Calculated properties

Formula & System & Functional & Remark & Log10 of the rate constant of crossing the barrier in s⁻¹ (from the adsorbed state, 25 °C) & Log10 of the rate constant of crossing the barrier in s⁻¹ (from the adsorbed state, 250 °C) \\
\hline
hydroxylated (0001) surface of α-quartz SiO$_{2}$ with 9.7 geminal Si-OH groups per nm² & etch step (*O)SiF3 + HCl(g) + H2O(g) → *OH + H2O(g) + SiClF3(g) (HCl breaking the last Si-O back bond, with H2O as the proton's relay; once the site has reacted with 1 HF), 1.44 nm² supercell & transition-state theory on HSE06-D3(BJ)//r2SCAN+rVV10 with a CCSD(T) cluster correction & r2SCAN+rVV10 missed its lab check on barriers; a proton is already shared or passed in the adsorbed state; the products lie above the transition state & -13.2 & -2.5 \\